{"formula": "baddeleyite-type hafnium dioxide", "case": "H interstitial defect complexed with an O-site vacancy, 4-fold Hf-coordinated O site, mean distance 2.20 Å, total magnetic moment 1 μB for q = 0 and 0 μB for q = -1, metastable configuration for q = 0", "xc": "HISS + one-dimensional multiphonon theory with HSE06 coupling", "remark": "one charge is never the lowest (negative U); one vibration describes it poorly; other routes probably dominate; such values missed their lab check badly, and real capture can be far faster", "direct nonradiative multiphonon electron capture cross section at T = 300 K, initial charge state 0 [cm²]": 2.2e-17}
{"formula": "rutile (titanium(IV) oxide)", "case": "Ru substitutional on Ti, total magnetization (μB): 2 for q = 0, 1 for q = -1", "xc": "r2SCAN + one-dimensional multiphonon theory with HSE06 coupling", "remark": "depends on the cell's size; the host also self-traps holes; other routes probably dominate; such values missed their lab check badly, and real capture can be far faster", "direct NMP hole capture cross section, 300 K, charge state -1 [cm²]": 5.3e-23}
{"formula": "4H-carborundum", "case": "Ru interstitial defect, spin magnetic moments of 1 and 0 μB in charge states +1 and 0, respectively, metastable in charge state 0", "xc": "r2SCAN + one-dimensional multiphonon theory with HSE06 coupling", "remark": "one charge is never the lowest (negative U); a lower electronic state was found; the carrier changes its orbital on the way; from an extrapolated curve; such values missed their lab check badly, and real capture can be far faster", "direct nonradiative multiphonon electron capture cross section at T = 300 K, initial charge state +1 [cm²]": 3.7e-14}
{"formula": "beta-trisilicon tetranitride", "sg": "P63/m, hexagonal", "case": "N-site vacancy complexed with a Hf substitutional on Si, on N bonded to 3 Si at 1.73 Å on average, magnetization 0 μB per cell at charge +1 and 1 μB per cell at charge 0", "xc": "DD-r2SCAN + one-dimensional multiphonon theory with HSE06 coupling", "remark": "other routes probably dominate; such values missed their lab check badly, and real capture can be far faster", "direct NMP hole capture cross section, 300 K, charge state 0 [cm²]": 1.2e-23}
{"formula": "zincite (zinc monoxide)", "case": "Re substitutional on Zn, total magnetization (μB): 2 for q = +3, 3 for q = +2", "xc": "HSE06 + one-dimensional multiphonon theory", "remark": "the repulsion is overstated; such values missed their lab check badly, and real capture can be far faster", "direct NMP hole capture cross section, 300 K, charge state +2 [cm²]": 3.5e-22, "direct NMP hole capture cross section, 150 K, charge state +2 [cm²]": 2.6e-24, "direct NMP hole capture cross section, 450 K, charge state +2 [cm²]": 4.1e-21, "direct multiphonon rate coefficient for hole capture at T = 300 K into the defect with initial charge q = +2 [cm³/s]": 3.1e-15, "activation energy of the hole capture cross section near 300 K for charge state +2 [eV]": 0.17}
{"formula": "wurtzite aluminium nitride", "case": "Al-site vacancy complexed with a C substitutional on N, total magnetization (μB): 1 for q = +3, 0 for q = +2", "xc": "HSE06 + one-dimensional multiphonon theory", "remark": "it has rearranged away from the named sites; the same atoms are lower as another defect; an unsure charge correction; the carrier moves to other atoms on the way, and a lower barrier may exist; the repulsion is overstated; such values missed their lab check badly, and real capture can be far faster", "direct NMP hole capture cross section, 300 K, charge state +2 [cm²]": 9.7e-21, "direct NMP hole capture cross section, 150 K, charge state +2 [cm²]": 2.3e-22, "direct NMP hole capture cross section, 450 K, charge state +2 [cm²]": 5.4e-20, "direct multiphonon rate coefficient for hole capture at T = 300 K into the defect with initial charge q = +2 [cm³/s]": 9e-14, "activation energy of the hole capture cross section near 300 K for charge state +2 [eV]": 0.12}
{"formula": "hafnium zirconate (HfZrO4)", "sg": "Pc, monoclinic", "case": "H interstitial defect complexed with a F substitutional on O, O site, 1 Hf + 2 Zr neighbours at a mean 2.11 Å, net moment 1 μB at charge +1 and 0 μB at charge 0, metastable form at charge +1", "xc": "DD-r2SCAN + one-dimensional multiphonon theory with HSE06 coupling", "remark": "one charge is never the lowest (negative U); other routes probably dominate; depends on where the coupling is taken; such values missed their lab check badly, and real capture can be far faster", "direct nonradiative multiphonon electron capture cross section at T = 300 K, initial charge state +1 [cm²]": 1.4e-20}
{"formula": "alpha-aluminium oxide", "case": "N interstitial defect, total magnetization (μB): 1 for q = +2, 2 for q = +1", "xc": "HSE06 + one-dimensional multiphonon theory", "remark": "the same atoms are lower as another defect; one vibration describes it poorly; from an extrapolated curve; such values missed their lab check badly, and real capture can be far faster", "direct nonradiative multiphonon electron capture cross section at T = 300 K, initial charge state +2 [cm²]": 1.3e-14, "direct nonradiative multiphonon electron capture cross section at T = 150 K, initial charge state +2 [cm²]": 2.8e-14, "direct nonradiative multiphonon electron capture cross section at T = 450 K, initial charge state +2 [cm²]": 8.5e-15, "electron capture coefficient Cn at 300 K by direct multiphonon capture, initial charge state +2 [cm³/s]": 2.5e-07, "apparent activation energy for thermally activated electron capture, from σn(T) near 300 K, capture at charge +2 [eV]": -0.03}
{"formula": "wurtzite GaN", "sg": "P63mc", "case": "Fe on Ga's site next to a vacancy of N, net spin 5 μB at charge +1 and 4 μB at charge 0", "xc": "HSE06 + one-dimensional multiphonon theory", "remark": "other routes probably dominate; such values missed their lab check badly, and real capture can be far faster", "direct NMP hole capture cross section, 300 K, charge state 0 [cm²]": 1.7e-21, "direct NMP hole capture cross section, 150 K, charge state 0 [cm²]": 4.2e-22, "direct NMP hole capture cross section, 450 K, charge state 0 [cm²]": 7.5e-21, "direct multiphonon rate coefficient for hole capture at T = 300 K into the defect with initial charge q = 0 [cm³/s]": 1.7e-14, "activation energy of the hole capture cross section near 300 K for charge state 0 [eV]": 0.08}
{"formula": "bixbyite yttrium(III) oxide", "case": "Ni substitutional on Y, 6-fold O-coordinated Y site, mean distance 2.28 Å, total magnetic moment 1 μB for q = +2 and 0 μB for q = +1, metastable configuration for q = +2", "xc": "HISS + one-dimensional multiphonon theory with HSE06 coupling", "remark": "the same atoms are lower as another defect; the carrier changes its orbital on the way; the host also self-traps holes; from an extrapolated curve; such values missed their lab check badly, and real capture can be far faster", "direct NMP hole capture cross section, 300 K, charge state +1 [cm²]": 7e-19}
{"formula": "monoclinic indium gallium zinc oxide (InGaZnO4)", "sg": "P2/m, monoclinic", "case": "F interstitial defect complexed with a Li substitutional on Zn, ordered cation arrangement, net magnetization 1 μB (q = -1), 0 μB (q = -2)", "xc": "HISS + one-dimensional multiphonon theory with HSE06 coupling", "remark": "the pair isn't bound at some charges; such values missed their lab check badly, and real capture can be far faster", "direct nonradiative multiphonon electron capture cross section at T = 300 K, initial charge state -1 [cm²]": 2.5e-17}
{"formula": "diamond cubic Si", "sg": "Fd-3m", "case": "N on Si's site next to Pt on Si's site, net spin 0 μB at charge +1 and 1 μB at charge 0", "xc": "HSE06 + one-dimensional multiphonon theory", "remark": "one charge is never the lowest (negative U); other routes probably dominate; such values missed their lab check badly, and real capture can be far faster", "direct NMP hole capture cross section, 300 K, charge state 0 [cm²]": 4.5e-19, "direct NMP hole capture cross section, 150 K, charge state 0 [cm²]": 1.2e-20, "direct NMP hole capture cross section, 450 K, charge state 0 [cm²]": 4.6e-18, "direct multiphonon rate coefficient for hole capture at T = 300 K into the defect with initial charge q = 0 [cm³/s]": 7.1e-12, "activation energy of the hole capture cross section near 300 K for charge state 0 [eV]": 0.15}